GGA-PBEsol gives Sn on the Bi site in GdBi2O4Cl (space group P4/mmm, No. 123) (biaxial ε∥ = -3% on (001), 25% Sn) a cell length a of 3.751 Å, a length of lattice vector c of 8.956 Å, an average distance from the dopant site to its 4 nearest neighbors of 2.106 Å and a lattice volume change on a per-atom basis of -1.410 %.

r²SCAN gives Ti3Mo2 (space group R-3m, No. 166) a cell length a of 4.494 Å, a length of lattice vector c of 13.90 Å, a mass per unit volume of 6.878 g/cm³, an avg. NN distance rNN of 2.641 Å and a minimum interatomic distance of 2.530 Å.

GGA-PBEsol gives cadmium indate (CdIn2O4) (space group I41/amd, No. 141) a cell length a of 6.499 Å and a length of lattice vector c of 9.189 Å.

r2SCAN+D3(BJ) gives Mg2BrI3 (space group Pm) a cell length a of 6.807 Å, a b-axis lattice constant of 4.084 Å and a length of lattice vector c of 7.048 Å.

r²SCAN predicts that Al5P2Sb3 (space group Imm2, No. 44) has a cell length a of 4.164 Å, a b-axis lattice constant of 20.95 Å and a length of lattice vector c of 5.852 Å.

r²SCAN gives YTaCo4B4 (space group P4/mmm, No. 123) a cell length a of 3.448 Å and a length of lattice vector c of 8.890 Å.

GGA-PBEsol predicts that Mn on the Hf site in cubic hafnium(IV) nitride (doped with 4.17% manganese) has a cell length a of 6.645 Å, an average distance from the dopant site to its 8 nearest neighbors of 2.273 Å and a lattice volume change on a per-atom basis of -0.293 %.

GGA-PBEsol predicts that KPuCO5 (space group P63/mmc, No. 194) has a cell length a of 5.050 Å and a length of lattice vector c of 10.14 Å. Measurements on KPuCO5 (P63/mmc) find a = 5.09, c = 9.83 Å (hexagonal, single crystal).

GGA-PBEsol predicts that TiTa2NiSi4 (space group Pmm2, No. 25) has a cell length a of 3.393 Å, a b-axis lattice constant of 7.412 Å and a length of lattice vector c of 4.536 Å.

r²SCAN predicts that S substituting for P (site 3 of 7) in Ga6Al2NP7 (space group R3m) (1 in 21) has a cell length a of 3.798 Å, a length of lattice vector c of 74.32 Å, an average distance from the dopant site to its 4 nearest neighbors of 2.432 Å and a lattice volume change on a per-atom basis of 0.681 %.

rVV10 gives Te substituting for S (site 2 of 3) in In2S3 (space group P1) (1 in 21) a cell length a of 3.878 Å, a b-axis lattice constant of 3.933 Å, a length of lattice vector c of 9.321 Å, an average distance from the dopant site to its 3 nearest neighbors of 2.938 Å and a lattice volume change on a per-atom basis of 1.754 %.

r²SCAN predicts that BaIrPtGa2 (space group P4/nmm, No. 129) has a cell length a of 4.414 Å, a length of lattice vector c of 10.54 Å, a mass per unit volume of 10.74 g/cm³, an avg. NN distance rNN of 2.708 Å and a minimum interatomic distance of 2.515 Å.